| Formula | Space group | System | Functional | Remark | Result |
|---|---|---|---|---|---|
| Sn$_2$GeC | Cm, No. 8 | - | PBEsol | doubtful | mean distance to the nearest neighbour 2.143 Å; lattice constant b 5.270 Å; lattice constant c 5.689 Å; β of the conventional cell 117.0 ° |
| Hf2S | P63/mmc | -2.4% biaxial strain in the (0001) plane, other dimensions held | PBE | - | mean distance to the nearest neighbour 2.602 Å; shortest distance from S to its first shell of neighbours 2.602 Å; longest distance from S to its first shell of neighbours 2.602 Å |